Calculated properties

| Formula | Case | Method | Remark | Result |
|---|---|---|---|---|
| hydroxylated (-111) face of monoclinic-phase HfO2 bearing 2.3 terminal and 2.3 bridging OH groups per square nanometer | N atom (in C7H11NZr; bonded to 2 C and Zr, and to Hf of the surface) of the adsorbed product of the step O-H* + O-Zr(C5H5)(NMe2)2* → (O)2Zr(C5H5)(NMe2)* + HNMe2 (earlier: ZrCp(NMe2)3 binds at O-H and loses NMe2 as HNMe2), surface coverage 0.76 nm⁻² | r2SCAN ΔSCF on r2SCAN+rVV10 geometries | not checked against measurements; the product may have lower forms | N 1s BE shift relative to the average over 3 N atoms with 2 C and one Zr neighbor in free ZrCp(NMe2)3 molecules 0.22 eV; initial-state part of the N 1s shift (relative to N bonded to 2 C and Zr in gaseous ZrCp(NMe2)3, a mean over 3 such atoms) 1.17 eV; final-state (screening) part of the N 1s shift (relative to N bonded to 2 C and Zr in gaseous ZrCp(NMe2)3, a mean over 3 such atoms) -0.95 eV |
| (0001) surface of α-quartz (SiO2) with 9.7 geminal silanol groups per nm² | N atom (in C11H25HfN3; bonded to H, 2 C and Hf; donating an H bond to O; N-C 1.47 to 1.48 Å, N-Hf 2.39 Å) of reacted HfCp(NMe2)3 (turned into C11H25HfN3 (with H2 from the slab, on O)), surface coverage 0.70 nm⁻² | PBEsol ΔSCF on r2SCAN+rVV10 geometries | not checked against measurements; other products may be lower | core-level N 1s binding-energy shift relative to N bonded to 2 C and Hf in gaseous HfCp(NMe2)3, a mean over 3 such atoms 3.06 eV |
| SiO2/Si3N4 interface | N atom (bonded to 1 B at 1.49 Å and 2 Si at 1.77 Å; bonded to the added B; 5.2 Å into the amorphous Si3N4 from the interface) at a Si dangling bond (backed by three N) with B in place of the Si (charge -2; 6.6 Å into the amorphous Si3N4 from the interface) in a stack | r2SCAN ΔSCF on HSE06 geometries | atoms' shifts narrowly missed their lab check; one small model of the interface; its carriers may lie in a trap of the stack's own | defect-induced shift in the N 1s binding energy of the same atom -1.11 eV |
| β-Si3N4(0001) slab terminated by 6.0 NH2 and 6.0 NH per square nanometer of surface | N atom (in C4H13N2Si; bonded to 2 H and Si) of the adsorbed product of the step N-SiH2(NEt2)* + NH2 → N-SiH(NH2)(NEt2)* + H (earlier: SiH2(NEt2)2 binds at N-H and loses NEt2 as HNEt2), surface coverage 0.67 nm⁻² | PBEsol ΔSCF on r2SCAN+rVV10 geometries | not checked against measurements; the product may have lower forms | ΔBE(N 1s) relative to N bonded to 2 C and Si in vapor-phase SiH2(NEt2)2 -1.02 eV |
| wurtzite AlN | defect pair of Al-site Ga and Al-site Sc, charge 0, atom: N with 2 Al at 1.87 Å, 1 Ga at 1.93 Å and 1 Sc at 2.07 Å, 1.9 Å from the defect | r2SCAN ΔSCF | such values missed their lab check | ΔEB(N 1s) relative to the perfect crystal -0.21 eV; initial-state N 1s binding-energy shift with respect to the pristine crystal 0.06 eV; final-state relaxation contribution to the N 1s BE shift from the perfect-lattice value -0.27 eV |